DFT results

| compound | space group | method | remark | heat of formation [eV atom⁻¹] |
|---|---|---|---|---|
| AgPd5AlGa intermetallic | I4mm | SCAN | doubtful: it includes the strain energy of another functional's geometry | -0.6 |